Calculated properties

HoPtGe [Pnma, #62] | DFT (r2SCAN) (remark: metallic, and in good metals electrons carry most of the heat) | carrier thermal conductivity at 300 K according to the Wiedemann–Franz law 21 W/mK | B/G ratio 2.25 | vl 4.15 km s⁻¹ | S-wave velocity VS 2.19 km s⁻¹ | Debye sound velocity vD 2.45 km s⁻¹ | Debye characteristic temperature 274 K | minimum lattice thermal conductivity κ_min 0.67 W/mK